{"compound": "aqueous species Ga(C6H5O7)(OH)(H2O)2⁻", "system": "octahedral, singlet, ligand bound by 1 alcohol O and 2 carboxyl O, protonated at carboxyl O; ligand, in any protonation state: citrate", "method": "ωB97M-V/SMD//B3LYP-D4 with no outer waters", "IAO net charge q(Ga) [e]": 1.28, "intrinsic atomic orbital charge on the citrate ligand [e]": -2.09, "intrinsic atomic orbital (IAO) charge of the hydroxo ligand [e]": -0.58, "mean IAO charge of the aqua ligands [e]": 0.20, "charge of the most positive hydrogen atom in the intrinsic atomic orbital basis [e]": 0.440}
{"compound": "Si(110) with a single hydrogen atom chemisorbed on each first-layer silicon atom", "system": "etch step (*Si)(*SiH)2SiF + H2O(g) → (*Si)(*SiH)SiF(OH) + *SiH2 (H2O breaking the Si-Si chain bond), 1.25 nm² cell", "method": "HSE06-D3(BJ)//r2SCAN+rVV10 with a ωB97M-V cluster correction", "remark": "not checked against measurements", "ΔE_ads prior to reaction (< 0 when bound) [eV]": -0.21, "reaction energy from separated reactants to product [eV]": -0.07}
{"compound": "bare (111)-oriented rhodium surface", "system": "N atom (in C4H12N2Si; bonded to 2 C and Si) of reacted SiH2(NMe2)2 (split into C4H12N2Si (on Rh) and 2 × H (on Rh)), coverage 1.01 per nm²", "method": "r2SCAN on r2SCAN+rVV10 geometries", "remark": "other products may be lower", "net Bader charge of the nitrogen atom in the ground state [e]": -1.55, "Bader charge on core-ionised N, counting the hole's positive charge [e]": -1.33, "core-hole-induced increase in the adsorbate's Bader electron count (overestimates CT)": 0.76}
{"compound": "SiC", "space_group": "P63mc", "system": "slip by 1/3[1-100] on (0001), 6H polytype, in the glide set, under 3% tensile strain along the plane's normal, counting the work against that constant stress", "method": "PBEsol on r2SCAN geometries", "remark": "not checked against measurements", "unstable stacking fault energy γ_usf with relaxation only normal to the slip plane [mJ/m²]": 2760, "γ-surface energy at the full slip vector, atoms relaxed only perpendicular to the slip plane [mJ/m²]": 2.8}
{"compound": "gas-phase dissociative electron attachment e⁻ + GeF(dmamp) → GeF + dmamp⁻", "system": "dmamp: 1-dimethylamino-2-methyl-2-propoxo", "method": "ωB97M-V//ωB97X-D3(BJ)", "remark": "not checked against measurements", "thermodynamic threshold (T = 0 K) [eV]": 2.80}
{"compound": "gas-phase reaction Al(C2H5)2Cl → Al(C2H5)Cl + C2H5", "method": "r2SCAN+rVV10//PBE0-D3(BJ)", "remark": "not checked against measurements", "molar reaction enthalpy at 298 K [kJ/mol]": 290.8}
{"compound": "bcc Mo(110) / MnP-type PdSi(010) junction", "system": "listed from the bottom up, matched at 15:3 surface cells, strained by up to 2.6%, each crystal's close-packed rows turned from the last one's by 2°", "method": "DFT (PBEsol)", "remark": "the same calculation in r2SCAN missed its lab check; an idealized interface", "adhesion work of PdSi atop Mo [J m-2]": 3.72}
{"compound": "an isolated pair of neutral Mo and Rh atoms", "system": "lowest electronic state found, head-on collision, by centre-of-mass energy", "method": "scalar-relativistic MP2", "remark": "not checked against measurements; far from CCSD(T), as second order isn't enough", "r_min(E = 3 eV) [angstrom]": 1.579, "r_min(E = 10 eV) [angstrom]": 1.481, "r_min(E = 30 eV) [angstrom]": 1.331}
{"compound": "amorphous HfO2 film with TiN(001) top and bottom electrodes and 5.2 × 10¹⁴ cm⁻² of extra oxygen", "system": "Al on Ti's site (0.9 Å outside the electrode's outer plane; nearest its centre are Al at 0.0 Å, O at 1.8 Å and O at 1.8 Å) in a stack", "method": "PBEsol on r2SCAN geometries", "remark": "atoms' shifts narrowly missed their lab check; one small model of the interface; the stack has a lower, rebuilt form; includes a wider rearrangement of the stack; atoms move off their sites", "initial-state Ti 2p BE shift due to the defect for the atom with the 2nd highest of 3 distinct values 3.3 Å from its center [eV]": -0.02, "initial-state contribution to the defect-induced Ti 2p binding-energy shift ΔEB of an individual atom 3.3 Å from the defect center (algebraically largest of 3 distinct shifts at that distance) [eV]": 0.10, "initial-state N 1s binding energy shift due to the defect, for a single atom 3.4 Å from the defect centre [eV]": -0.26, "initial-state Ti 2p binding energy shift due to the defect, for a single atom 3.4 Å from the defect centre [eV]": -0.08, "mean defect-induced chemical shift of the titanium 2p binding energy (initial state, 2 atoms, lower-valued of 2 environments at 3.5 Å from the defect centre) [eV]": 0.14, "change in Ti 2p binding energy on introducing the defect (initial-state model, single atom, higher in value of 2 kinds of site 3.5 Å from the defect centre) [eV]": 0.84}
{"compound": "Gd–Ce co-doped polar o-phase HfO2 (Pca2_1) with Gd on 12.5% and Ce on 6.25% of cation sites, compensated by vacancies on 3.12% of O sites", "system": "stress-free, one quasi-random Hf26Gd4Ce2O62 cell, single domain, axis 1 the long one and 3 along the polarization as counted from fluorite", "method": "r2SCAN meta-GGA", "remark": "not checked against measurements; the polar phase is strongly distorted", "elastic stiffness constant C44 [GPa]": 71, "elastic stiffness constant C55 [GPa]": 62, "elastic stiffness constant C66 [GPa]": 72}
{"compound": "oxygen vacancy (V_O) in low-density amorphous InGaZnO4 (ρ = 5.53 g/cm³)", "system": "168-atom sample no. 6, Fermi level at the conduction band minimum, against ½O2", "method": "HSE06 hybrid DFT", "remark": "a learned potential made the glass; not checked against measurements", "formation energy E^f[X^q] of the lowest-energy site, q = 0 [eV]": 2.22}
{"compound": "(0001) face of wurtzite-structure ZnO after hydroxylation, carrying 5.6 OH bridges per nm²", "system": "surface O atom (bonded to H and 3 Zn; level with the adsorbate-free surface's top heavy atom) beside the adsorbed product of the step OH* + aniline → NHPh* + H2O, coverage 0.92 per nm²", "method": "r2SCAN on r2SCAN+rVV10 geometries", "remark": "the slab has an unscreened polarization field; the product may have lower forms", "net Bader charge of the oxygen atom in the ground state [e]": -1.30, "Bader charge on core-ionised O, counting the hole's positive charge [e]": -0.84}
{"compound": "cubic diamond (carbon)", "system": "substitutional Mg impurity, charge +1, 3 unpaired electrons, no free-carrier scattering", "method": "r2SCAN + T-matrix and Boltzmann transport", "remark": "this method missed its lab check on dopants that give free carriers; leaves out scattering by the defect's spin or reorientation; rough, as it's largely extrapolated to long waves", "κL at 300 K with 1 × 10²¹ defects/cm³ [W/(m·K)]": 186}
{"compound": "I/Al3Ta(110) adlayer system with atomic I on the Al termination", "system": "1.4 nm² cell", "method": "rev-vdW-DF2", "remark": "not checked against measurements; at best metastable in rev-vdW-DF2; may be far too high, as forms that rebuild the surface were set aside", "E_form per adsorbate (mean, 7.9 nm⁻², I2(g) reference) [eV]": -1.19}
{"compound": "CoSi2", "space_group": "Fm-3m", "system": "Mn on Si's site", "method": "r2SCAN meta-GGA", "QTAIM atomic charge q(Mn) [e]": 0.67, "Mn magnetic moment [Bohr magnetons]": 2.86, "relaxation volume [Å^3]": 2.1, "nearest Mn–Co separation [angstrom]": 2.31, "nearest Mn–Si separation [angstrom]": 2.67}
{"compound": "gamma-titanium monoaluminide", "space_group": "P4/mmm", "system": "(110) top surface, current along [1-10], single crystal with fully diffuse surfaces", "method": "r2SCAN + a Boltzmann size-effect model", "remark": "not checked against measurements; its bulk resistivity comes from a calculation that missed its lab check", "electrical resistivity at T = 295 K for a square cross-section interconnect line with 5 nm width [μΩ·cm]": 28.7, "electrical resistivity at T = 295 K for a square cross-section interconnect line with 10 nm width [μΩ·cm]": 21.2, "electrical resistivity at T = 295 K for a square cross-section interconnect line with 20 nm width [μΩ·cm]": 17.5}
{"compound": "Be–Bi pair (neutral atoms, isolated)", "system": "lowest electronic state found, relative to the separate atoms", "method": "scalar-relativistic Hartree-Fock", "remark": "not checked against measurements; lacks spin-orbit coupling, which matters here", "V(r = 1.4 Å) [eV]": 13.47, "V(r = 1.5 Å) [eV]": 9.426, "V(r = 1.6 Å) [eV]": 6.487, "V(r = 1.8 Å) [eV]": 2.974, "V(r = 2 Å) [eV]": 0.876, "V(r = 2.2 Å) [eV]": -0.057}
{"compound": "surface reaction H2O(ads) + O(ads) → 2 OH(ads) on Si-terminated Mo5Si3(110)", "method": "RPBE//rev-vdW-DF2", "activation barrier with respect to the separately adsorbed reactants [eV]": 0.49}
{"compound": "amorphous In-Ga oxide (In:Ga = 1:1)", "system": "O atom (bonded to 3 In and 1 Ga; 3.48 Å from the defect) at an O vacancy (charge 0; the missing O was bonded to 1 In and 2 Ga; nearest metals Ga at 1.5 Å, Ga at 1.6 Å, In at 2.3 Å, In at 3.5 Å and Ga at 3.6 Å)", "method": "HSE06 on r2SCAN geometries", "remark": "such values missed their lab check; a learned potential made the glass; includes a lasting rearrangement of the glass", "C_Q (e²qQ/h) of ¹⁷O [MHz]": -2.43}
{"compound": "polar orthorhombic (Pca21) Hf0.5Zr0.5O2 with Ga on 6.25% of the cation sites and compensating vacancies on 1.56% of the O sites", "system": "(001) film at +1% biaxial strain, one quasi-random Hf15Zr15Ga2O63 cell, uniform polarization reversal with the polar and spacer layers swapping roles", "method": "DFT-LDA", "remark": "not checked against measurements", "polarisation switching barrier [meV per formula unit]": 31.0, "ΔE(reversed − initial), same dopant site occupancy [meV per formula unit]": 19.8, "spontaneous polarisation along c, taken as half the switched charge [μC/cm2]": 45.6}
{"compound": "hydroxylated α-Al2O3(0001), with 15.3 bridging OH per nm²", "system": "O atom (in C2H6AlO3; bonded to 2 O) of the adsorbed product of the step O-AlMe2* + O3 → O-AlMe(CH2-OOOH)* (earlier: AlMe3 monomer binds at O-H and loses Me as CH4), coverage 0.73 per nm²", "method": "r2SCAN ΔSCF on r2SCAN+rVV10 geometries", "remark": "its lab check passed, but had no case like this; the product may have lower forms", "initial-state term of ΔEB(O 1s) relative to the substrate line [eV]": 4.37}
{"compound": "polar orthorhombic (Pca21) Hf0.5Zr0.5O2 with Mg on 6.25% of the cation sites and compensating vacancies on 3.12% of the O sites", "system": "stress-free, one quasi-random Hf15Zr15Mg2O62 cell, single domain, axis 1 the long one and 3 along the polarization as counted from fluorite", "method": "r2SCAN+rVV10", "clamped-ion piezoelectric constant e33 [C/m2]": 0.54, "internal-strain term of e33 [C/m2]": -1.33, "unrelaxed-ion elastic constant C33 [GPa]": 439}
{"compound": "rutile-type TiO2 with 2 substitutional Al on the Ti sublattice and 1 vacancy on the O sublattice per 16-formula-unit cell", "system": "lowest arrangement found, (100) film at +2% biaxial strain, space group P1", "method": "r2SCAN+rVV10", "remark": "not checked against measurements; the rutile cell can't hold a distortion that may lower it", "effective number of nearest neighbors around Ti": 5.5, "maximum Ti displacement from the ideal position [angstrom]": 0.40, "maximum O displacement from the ideal position [angstrom]": 0.18}
{"compound": "Ba–W pair (neutral atoms, isolated)", "system": "lowest electronic state found, relative to the separate atoms", "method": "scalar-relativistic LDA", "remark": "not checked against measurements; lacks spin-orbit coupling, which matters here", "V(r = 2 Å) [eV]": 0.698, "V(r = 2.2 Å) [eV]": -1.126, "V(r = 2.4 Å) [eV]": -1.917, "V(r = 2.6 Å) [eV]": -2.135}
{"compound": "magnesium aluminium oxide spinel", "space_group": "Fd-3m", "system": "interstitial As atom", "method": "r2SCAN with HSE06 band edges", "remark": "a lower state may be missing; the guest may have taken a host atom's site", "lower end of the stable charge-state range [e]": -3}
{"compound": "the gas-phase ion-pair formation e⁻ + PtS2 → PtS⁺ + S⁻ + e⁻", "method": "r2SCAN-D4//ωB97X-D3(BJ)", "remark": "not checked against measurements", "thermodynamic threshold (T = 0 K) [eV]": 11.14}
{"compound": "wurtzite aluminium nitride", "space_group": "P6_3mc", "system": "N vacancy defect adjacent to C replacing N, charge +1, spin 1/2, about Cs symmetry, nucleus: Al with 3 N at 1.90 to 1.92 Å and 1 C at 1.99 Å, 5.98 Å from the atom with the most spin", "method": "r2SCAN on HSE06 geometries", "²⁷Al nuclear quadrupole coupling constant (NQCC) [MHz]": 1.96, "local spin population from Voronoi analysis [electrons]": 0.021}
{"compound": "titanium diboride", "space_group": "P6/mmm", "system": "Ag diffusion via vacancies, on Ti's site, paired with a vacancy of Ti", "method": "PBEsol on r2SCAN geometries", "remark": "not checked against measurements; activation energies built on it missed their lab check", "activation energy for migration within the (001) plane [eV]": 5.34, "upper-bound activation energy for migration in three dimensions [eV]": 8.90, "highest transition-state energy among the impurity hops, referenced to the ground-state impurity–vacancy complex [eV]": 1.27}
{"compound": "reaction TiCpCl* → Ti(Cp)* + Cl* on N/Ti-terminated TiN(100)", "method": "harmonic transition-state theory on RPBE//rev-vdW-DF2", "log10 of the forward rate constant in s⁻¹ at 200 °C": 1.3, "log10 of the forward rate constant in s⁻¹ at 300 °C": 3.4, "log10 of the forward rate constant in s⁻¹ at 400 °C": 4.9, "log10(k_rev/s⁻¹) at 300 °C, per site at unit coverages": 9.0}
{"compound": "aqueous half-reaction [Cu(NO3)2(H2O)4] + e⁻ ⇌ [Cu(NO3)2(H2O)2]⁻ + 2 H2O", "system": "ligand, in any protonation state: nitrate", "method": "ωB97M-V/C-PCM//B3LYP-D4 with no outer waters and a literature proton hydration energy", "remark": "the same calculation in ωB97M-V/SMD missed its lab check", "standard reduction potential E° versus the standard hydrogen electrode [V]": 0.67}
{"compound": "the gas-phase reaction BF3(SMe2) → BF3 + Me2S", "method": "a collision-limit estimate on r2SCAN-D4//PBE0-D3(BJ)", "remark": "not checked against measurements", "upper-bound log10 k(p→∞) at 200 °C, with k in s⁻¹": 12.2}
{"compound": "wurtzite AlN:Be (6.25% of cation sites) with compensating N vacancies (2.08% of N sites)", "system": "stress-free, one quasi-random Al45Be3N47 cell", "method": "DFT-LDA", "open-circuit longitudinal sound velocity along the c axis [km/s]": 10.76}